Calculated properties

Al₃PAs₂ (P3m1) ((101̄0) in-plane biaxial strain of +1%) was studied in PET-OMat-S+D3(BJ) (machine-learned potential), where its volume equals 22 Å³/atom.
Within PBEsol, LaLiGe (P6₃mc) is found to have an elastic constant C44 of 44.69 GPa, a Poisson's ratio (Hill average) of 0.219, a longitudinal speed of sound in a polycrystal of 4.478 km/s, a transverse speed of sound in a polycrystal of 2.687 km/s and an elastic Debye temperature of 312.6 K.
Within rSCAN, 3C-silicon carbide (F4̄3m) (+2% strain applied along the [110] axis) is found to have a hole mass (harmonic mean over directions) of 0.463 m_e. When unstrained SiC (3C, F-43m) is measured, the hole mass is 0.45 m_e.
Within PBEsol, rutile-type iridium oxide ((100) in-plane biaxial strain of -2.25%) is found to have a density of states within about 0.2 eV of the Fermi level of 0.473 states/eV per atom, a Drude plasma energy (mean over directions) of 3.979 eV, a resistivity times mean free path, ρλ (mean over directions) of 11.68 10⁻¹⁶ Ω m², an energy relative to the unstrained cell of 11.54 meV/atom and a mean in-plane stress, positive in tension of -7.773 GPa.
Within PBEsol, Ni3Si (Pm-3m) (-1.6% uniaxial strain along [111]) (remark: without LO-TO splitting) is found to have a highest zone-center phonon frequency of 346 cm-1.
ScGaAl2N4 (P-42m) was studied in PW91, where its lowest optical phonon at the zone centre (negative if imaginary) equals 206.2 cm⁻¹.
Hf2Ge (I4/mcm) (+2.4% biaxial strain in the (001) plane) was studied in PBEsol, where its energy relative to the unstrained cell equals 19.75 meV/atom and its mean in-plane stress, positive in tension equals 6.708 GPa.
Hf2Au (I4/mmm) was studied in PBEsol, where its lattice constant a equals 3.206 Å, its lattice constant c equals 11.58 Å, its density equals 15.46 g/cm³, its mean distance to the nearest neighbour equals 2.942 Å, its shortest distance from Hf to its first shell of neighbours equals 2.942 Å and its longest distance from Hf to its first shell of neighbours equals 3.206 Å. Experimentally, it has a = 3.231, c = 11.606 Å (C11b).